First-principles data

H3PO4-assisted Si-O hydrolysis step in aqueous etching of SiO2 (modeled by the Si(OSiH3)F2-OSiH3 cluster), 3 further explicit waters, etchant at 1 mol/L, an alternative to the lowest path found, associative path | ωB97M-V/C-PCM//B3LYP-D4 (remark: this method missed its lab check) | Gibbs energy barrier at 25 °C (largest rise from the reactants or any minimum reached first): 78.5 kJ/mol
the aqueous oxidation of the In-As bond of In(OH)2(H2O)-AsH2 (a cluster model of InAs) by HO2⁻, 3 further explicit waters, etchant at 1 mol/L, an alternative to the lowest path found, multistep oxidation | LC-ωPBE-D3(BJ)/SMD//B3LYP-D4 (remark: this method missed its lab check; the metal has fewer neighbors than in many solids, so may react far more easily than its film; the metal may hold too few waters; ωB97M-V's barriers on metals are below measured ones) | Gibbs energy barrier at 25 °C (largest rise from the reactants or any minimum reached first): 133.8 kJ/mol
the aqueous cleavage of the Si-N bond of Si(OH)3-NHSiH3 (a cluster model of silicon nitride) by OH⁻ with N(CH3)4⁺, 3 further explicit waters, etchant at 1 mol/L, its parts already together, an alternative to the lowest path found, associative path | ωB97M-V/C-PCM//B3LYP-D4 (remark: this method missed its lab check; ωB97M-V's Si-N barriers are far below those from measured etch rates) | Gibbs energy barrier at 25 °C (largest rise from the reactants or any minimum reached first): 78.0 kJ/mol
HF-assisted hydrolysis of the Si-Br bond of Si(SiH3)3-Br (cluster model of halogen-etched Si) in water, 3 further explicit waters, etchant at 1 mol/L, an alternative to the lowest path found, direct path with no adduct | PBE0-D3(BJ)/SMD//B3LYP-D4 (remark: this method missed its lab check) | Gibbs energy barrier at 25 °C (largest rise from the reactants or any minimum reached first): 50.7 kJ/mol
neutral aqueous hydrolysis of Si(SiH3)F2-H (a molecular model of silicon) at the Si–H bond, 3 further explicit waters, in pure water, associative path | LC-ωPBE-D3(BJ)/SMD//B3LYP-D4 (remark: this method missed its lab check) | Gibbs energy barrier at 25 °C (largest rise from the reactants or any minimum reached first): 64.8 kJ/mol | log10 of the Eyring rate per bond in s⁻¹ (25 °C, in pure water): 1.4
the aqueous oxidation of the Si-Si bond of SiH(OH)-SiH2 in the ring SiH(OH)(SiH2)3 (a cluster model of amorphous silicon) by peracetic acid, 3 further explicit waters, etchant at 1 mol/L, multistep oxidation | PBE0-D3(BJ)/SMD//B3LYP-D4 (remark: this method missed its lab check) | Gibbs energy barrier at 25 °C (largest rise from the reactants or any minimum reached first): 64.5 kJ/mol | log10 of the Eyring rate per bond in s⁻¹ (25 °C, 1 mol/L of etchant): 1.5
Si-N bond breaking by acid hydrolysis (H3O⁺ in water, Si3N4 cluster model Si(NH2)2F-NHSiH3), no further explicit waters, etchant at 1 mol/L, associative path | LC-ωPBE-D3(BJ)/SMD//B3LYP-D4 (remark: this method missed its lab check; probably overstates the barrier, as another protonated group would leave first; a lower path may exist; with so few waters the separated reactants lie too high, so the etchant seems too reactive; ωB97M-V's Si-N barriers are far below those from measured etch rates) | Gibbs energy barrier at 25 °C (largest rise from the reactants or any minimum reached first): 130.7 kJ/mol | log10 of the Eyring rate per bond in s⁻¹ (25 °C, 1 mol/L of etchant): -10.1
the aqueous cleavage of the Ga-O bond of Ga(OH)F(H2O)-OGa(OH)2(H2O) (a cluster model of Ga2O3) by HF2⁻, 3 further explicit waters, etchant at 1 mol/L, a path on which the metal first binds the new group | r2SCAN-D4/SMD//B3LYP-D4 (remark: this method missed its lab check; the metal has fewer neighbors than in many solids, so may react far more easily than its film; the metal may hold too few waters; ωB97M-V's barriers on metals are below measured ones; forms with a further bridge, which can be much lower, were left out) | Gibbs energy barrier at 25 °C (largest rise from the reactants or any minimum reached first): 32.1 kJ/mol | log10 of the Eyring rate per bond in s⁻¹ (25 °C, 1 mol/L of etchant): 7.2
the aqueous cleavage of the Si-P bond of SiH2(OH)-PH2 (a cluster model of phosphorus-doped silicon) by HF2⁻, 3 further explicit waters, etchant at 1 mol/L, associative path | r2SCAN-D4/SMD//B3LYP-D4 (remark: this method missed its lab check; rough, as its top isn't a saddle) | Gibbs energy barrier at 25 °C (largest rise from the reactants or any minimum reached first): 43.3 kJ/mol | log10 of the Eyring rate per bond in s⁻¹ (25 °C, 1 mol/L of etchant): 5.2
aqueous cleavage of the Si-N bond of Si(SiH3)(NH2)2-NHSiH3 (a cluster model of silicon-rich nitride) by acid hydrolysis with H3O⁺, 3 further explicit waters, etchant at 1 mol/L, an alternative to the lowest path found, associative path | r2SCAN-D4/SMD//B3LYP-D4 (remark: this method missed its lab check; ωB97M-V's Si-N barriers are far below those from measured etch rates) | Gibbs energy barrier at 25 °C (largest rise from the reactants or any minimum reached first): 60.1 kJ/mol
Si–N bond cleavage by F⁻ in the silicon nitride cluster model Si(OH)3-NH2 in aqueous solution, 2 further explicit waters, etchant at 1 mol/L, an alternative to the lowest path found, associative path | ωB97M-V/C-PCM//B3LYP-D4 (remark: this method missed its lab check; ωB97M-V's Si-N barriers are far below those from measured etch rates) | Gibbs energy barrier at 25 °C (largest rise from the reactants or any minimum reached first): 35.4 kJ/mol
the aqueous cleavage of the Si-Si bond of Si(OH)F2-SiH3 (a cluster model of silicon) by HF2⁻, 3 further explicit waters, etchant at 1 mol/L, associative path | ωB97M-V/C-PCM//B3LYP-D4 (remark: this method missed its lab check) | Gibbs energy barrier at 25 °C (largest rise from the reactants or any minimum reached first): 60.2 kJ/mol | log10 of the Eyring rate per bond in s⁻¹ (25 °C, 1 mol/L of etchant): 2.2
ethylenediamine-promoted aqueous Si-Si hydrolysis in Si(OH)3-SiH3 (Si cluster model), 3 further explicit waters, etchant at 1 mol/L, an alternative to the lowest path found, associative path | PBE0-D3(BJ)/SMD//B3LYP-D4 (remark: this method missed its lab check) | Gibbs energy barrier at 25 °C (largest rise from the reactants or any minimum reached first): 57.6 kJ/mol
wet-chemical oxidation of the silicon–germanium bond in Si(SiH3)2(OH)–GeH3 (SiGe cluster model) by aqueous peracetic acid, 3 further explicit waters, etchant at 1 mol/L, multistep oxidation | r2SCAN-D4/SMD//B3LYP-D4 (remark: this method missed its lab check; ωB97M-V's barriers for Ge and SiGe are far above those from measured etch rates) | Gibbs energy barrier at 25 °C (largest rise from the reactants or any minimum reached first): 67.0 kJ/mol | log10 of the Eyring rate per bond in s⁻¹ (25 °C, 1 mol/L of etchant): 1.1
the aqueous oxidation of the Si-Si bond of SiH(OH)2-SiH3 (a cluster model of silicon) by HO2⁻, 3 further explicit waters, etchant at 1 mol/L, multistep oxidation | LC-ωPBE-D3(BJ)/SMD//B3LYP-D4 (remark: this method missed its lab check) | Gibbs energy barrier at 25 °C (largest rise from the reactants or any minimum reached first): 51.1 kJ/mol | log10 of the Eyring rate per bond in s⁻¹ (25 °C, 1 mol/L of etchant): 3.8
cleavage of the Si–Si bond in the Si cluster model Si(SiH3)F2-SiH3 by aqueous H2F3⁻, 3 further explicit waters, etchant at 1 mol/L, an alternative to the lowest path found, associative path | DLPNO-CCSD(T)/CBS//B3LYP-D4 plus ωB97M-V/SMD solvation (remark: this method missed its lab check; rough, as a constrained structure stands in for a saddle) | Gibbs energy barrier at 25 °C (largest rise from the reactants or any minimum reached first): 86.8 kJ/mol